Computed values

[RPBE//r2SCAN+rVV10] Cl-terminated Si(001)-(2×1) under −3.0% in-plane strain, reaction SiCl2(g) + Cl* → SiCl3* (insertion in a surface bond) at a surface Si atom, cell cross-section 2.22 nm² parallel to the surface (remark: not checked against measurements): E_ads before reaction (negative = bound) = 0.14 eV, ΔE_rxn from the separated reactants to the product = 0.00 eV